DFT results

ZrCoNiSi2 (I-4m2), +2% uniaxial strain along [001], other dimensions held
functional: DFT-PBEsol
lowest optical phonon at the zone centre (negative if imaginary): 167.5 cm⁻¹

Ti2TaW5 (C2/m)
functional: DFT (r2SCAN)
volume: 16.1 Å³/atom

Ba3Sc2ZrSO8 (C2/m)
functional: MACE-MPA-0 (machine-learned potential)
remark: doubtful: the cell and its end members may not have kept one structure
energy of mixing from Ba3Sc2ZrO9 and Ba3Sc2ZrS9 in the P-3m1 structure: -40.24 meV/atom

LiCaCO3F (P-6m2)
functional: DFT (r2SCAN)
electron effective mass: 0.73 m_e

In2BiSbS4 (P2/m)
functional: DFT (r2SCAN)
mean distance from the S site to its 6 nearest neighbours: 2.943 Å

VPSe (Immm)
functional: DFT (r2SCAN)
remark: doubtful
lowest optical phonon at the zone centre (negative if imaginary): 154.9 cm⁻¹

TaMo5 (Cmmm), +2% biaxial strain in the (001) plane, other dimensions held
functional: DFT (r2SCAN)
remark: without LO-TO splitting
highest zone-center phonon: 260 cm-1

WV2SiC4 (P3m1)
functional: PET-OMAD-S (machine-learned potential)
bulk modulus: 219 GPa

ordered Sn0.75Ge0.25Se (Pm), -1.5% uniaxial strain along [010]
functional: r2SCAN+rVV10
lattice constant a: 4.639 Å
lattice constant b: 3.982 Å
lattice constant c: 11.41 Å
density: 5.867 g/cm³
mean distance to the nearest neighbour: 2.675 Å
shortest distance from Se to its first shell of neighbours: 2.550 Å

La2Pb2S3OCl2 (Pm)
functional: DFT (r2SCAN)
remark: doubtful: the cell and its end members may not have kept one structure
energy of mixing from LaPbO2Cl and LaPbS2Cl in the P21/m structure: 17.77 meV/atom

SiC (carborundum) (Imm2), at 15 GPa
functional: PET-MAD-S 1.6 (machine-learned potential)
lowest optical phonon at the zone centre (negative if imaginary): 283.2 cm⁻¹
mean lattice thermal conductivity at 300 K: 355.1 W/(m K)
mean lattice thermal conductivity at 300 K with a single isotope of each element: 397.1 W/(m K)
expt.: SiC (α, P63mc) at ambient pressure: thermal conductivity = 490 W/(m K) (300 K)

LaAu2ZnSi (I-4m2), on the lattice of LaAu2ZnAl
functional: hybrid DFT (HSE06)
calculated band gap: 0.00 eV

scheelite strontium tungsten oxide (I4_1/a), -0.8% uniaxial strain along [110]
functional: hybrid DFT (HSE06)
calculated band gap: 6.06 eV

InBiS3 (C2/m)
functional: r2SCAN+D3(BJ)
density: 5.548 g/cm³
mean distance to the nearest neighbour: 2.584 Å
lattice constant a: 18.91 Å
lattice constant b: 4.008 Å
lattice constant c: 6.644 Å
β of the conventional cell: 93.17 °

LiTeO3F (C2/m)
functional: DFT-PBEsol
remark: doubtful
hole mass (harmonic mean over directions): 4.737 m_e

SrGaSi (P-6m2)
functional: WC
calculated band gap: 0.00 eV

SnVS3Se (P3m1), on the lattice of SnTaS3Se
functional: rVV10
density of states within about 0.2 eV of the Fermi level: 0.586 states/eV per atom
spin polarisation near the Fermi level: 77.37 %
largest spin moment on one atom: 1.208 μB

Sc3CoPt2 (P4/mmm)
functional: DFT (r2SCAN)
remark: doubtful
volume: 17.1 Å³/atom

TiIrPt2 (P4/mmm)
functional: DFT-PBEsol
elastic Debye temperature: 401.5 K

Au6Sn2Bi3Sb (Amm2)
functional: DFT (r2SCAN)
density: 12.28 g/cm³
mean distance to the nearest neighbour: 2.843 Å
lattice constant a: 5.806 Å
lattice constant b: 5.806 Å
lattice constant c: 17.39 Å
mean distance from Sb to its 6 nearest neighbours: 2.871 Å

Sn4HgPbS2Te4 (Cm)
functional: N12
electron effective mass: 0.34 m_e

Ba2Se2S (Cmc21)
functional: DFT-PBEsol
remark: doubtful
hole mass (harmonic mean over directions): 0.496 m_e

In3BN2P2 (P-4m2), -0.75% biaxial strain in the (001) plane
functional: DFT-PBEsol
remark: without LO-TO splitting
highest zone-center phonon: 640 cm-1

Sc2N (P6_3mc)
functional: rMS-RPBEl
volume: 16.5 Å³/atom